Computed values

r2SCAN meta-GGA run on Ba8Ag3Au2 (Cmmm) finished: Drude plasma frequency = 2.27 eV, rms band velocity at the Fermi level = 2.90 ×10⁵ m/s, interconnect figure of merit ρλ = 30.1 ×10⁻¹⁶ Ω m², ħω_p,min = 2.21 eV, ωp,max = 2.36 eV, ρλ product along the best axis = 28.4 ×10⁻¹⁶ Ω m²